Ti2Al5Si (I-4m2) by DFT (r2SCAN) -> bulk modulus B0 119 GPa
Ti2N2IF (P21/m) by r²SCAN+rVV10 -> bulk modulus B0 51 GPa
Ti2TaMnOs4 (I4/mmm) by DFT (r2SCAN) -> bulk modulus B0 270 GPa
Cs2MnSnTe4 (Fddd) by r²SCAN+rVV10 -> bulk modulus B0 14 GPa
Mn3GaC (Pm-3m) by DFT (r2SCAN) -> bulk modulus B0 115 GPa
Lu2ZnGeO6 (P21/c) by DFT (r2SCAN) -> bulk modulus B0 194 GPa
KO3 (I4/mcm) by r²SCAN+rVV10 -> bulk modulus B0 25 GPa
LuScCo6B4 (P6/mmm) by DFT (r2SCAN) -> bulk modulus B0 226 GPa